DFT results

When the gas-phase ion-pair formation e⁻ + As(OEt)3 → As(OEt)2⁺ + OEt⁻ + e⁻ is calculated with B2GP-PLYP-D3(BJ)//ωB97X-D3(BJ) (remark: not checked against measurements), the thermodynamic threshold energy at 0 K is 8.39 eV.
When the electron-induced cleavage of a free SiCl3(NH3) molecule into neutral SiCl3, the NH3⁺ fragment ion and 2 outgoing electrons is calculated with B2GP-PLYP-D3(BJ)//ωB97X-D3(BJ) (remark: not checked against measurements), the thermodynamic threshold energy at 0 K is 10.34 eV.
When the gas-phase dissociative ionization e⁻ + AlMe2(SH) → AlMe2⁺ + SH + 2 e⁻ is calculated with r²SCAN-D4//ωB97X-D3(BJ) (remark: not checked against measurements), the thermodynamic threshold energy at 0 K is 10.34 eV.
When electron-impact dissociative attachment of InHF2 gas forming InF2 and H⁻ is calculated with ωB97M-V//ωB97X-D3(BJ) (remark: not checked against measurements), the thermodynamic threshold energy at 0 K is 2.18 eV.